Within DD-PBE0 on HSE06 geometries, the Al$_\text{Zr}$–F$_\text{O}$ pair in monoclinic ZrO$_2$ (space group P2$_1$/c) (charge +1, spin 1/2, on the O site with 3 Zr at a mean 2.09 Å, about C1 symmetry, nucleus: F with 2 Zr at 2.22 to 2.23 Å and 1 Al at 2.38 Å, part of the defect, 2.64 Å from the atom with the most spin) (remark: a lower, rearranged state exists) is found to have an isotropic ¹⁹F hyperfine coupling constant of -2.84 MHz, an anisotropic ¹⁹F hyperfine constant b (A∥ = a + 2b) of 9.35 MHz and a N↑ − N↓ in the atom's Voronoi cell of 0.002 electrons.
The Al$_\text{Hf}$–F$_\text{O}$ pair in ferroelectric orthorhombic HfO$_2$ (charge +1, spin 1/2, on the O site with 3 Hf at a mean 2.10 Å, about C1 symmetry, nucleus: F with 2 Hf at 2.10 to 2.24 Å and 1 Al at 2.32 Å, part of the defect, 2.92 Å from the atom with the most spin) was studied in HSE06 (remark: a lower, rearranged state exists; the electron may be partly the host's own; in a test radical the isotropic part was over 25% off the all-electron value), where its isotropic ¹⁹F hyperfine coupling constant equals -8.50 MHz and its anisotropic ¹⁹F hyperfine constant b (A∥ = a + 2b) equals 1.72 MHz.
Within DD-PBE0 on HSE06 geometries, F on O's site next to a vacancy of O in ZrSiO4 (space group I41/amd) (charge 0, spin 1/2, about Cs symmetry, nucleus: F with 2 Zr at 2.09 to 2.28 Å and 1 Si at 2.33 Å, part of the defect, 2.33 Å from the atom with the most spin) (remark: this charge is never the stable one) is found to have an isotropic ¹⁹F hyperfine coupling constant of 398 MHz, an anisotropic ¹⁹F hyperfine constant b (A∥ = a + 2b) of 46.7 MHz and a N↑ − N↓ in the atom's Voronoi cell of 0.056 electrons.
Within PBEsol on HSE06 geometries, the Te$_\text{Si}$–F$_\text{i}$ pair in diamond cubic Si (space group Fd$\bar{3}$m) (charge 0, spin 1/2, about C3v symmetry, nucleus: F with 1 Si at 1.72 Å, part of the defect, 6.02 Å from the atom with the most spin) (remark: the cell is far too small for this state; sensitive to the k-mesh; in a test radical the isotropic part was over 25% off the all-electron value) is found to have an isotropic ¹⁹F hyperfine coupling constant of 29.5 MHz and an anisotropic ¹⁹F hyperfine constant b (A∥ = a + 2b) of 1.70 MHz.
The B$_\text{Si}$–F$_\text{O}$ pair in zircon-type HfSiO$_4$ (charge -1, spin 1/2, about Cs symmetry, nucleus: F with 2 Hf at 2.06 to 2.18 Å, part of the defect, 2.64 Å from the atom with the most spin) was studied in HSE06 (remark: this charge is never the stable one; in a test radical the isotropic part was over 25% off the all-electron value), where its isotropic ¹⁹F hyperfine coupling constant equals -2.28 MHz and its anisotropic ¹⁹F hyperfine constant b (A∥ = a + 2b) equals 1.57 MHz.